* [VO(O2)2(OH)]2- in aqueous media, roughly pentagonal pyramidal, singlet, ligand bound by 4 O; ligand, in any protonation state: peroxide: B3LYP-D4/C-PCM with no outer waters distance from V to the nearest O donor atom of the ligand 1.884 Å, longest bond length from V to the ligand's O 1.897 Å, V–oxo bond length 1.613 Å, V–O(hydroxo) bond length 1.944 Å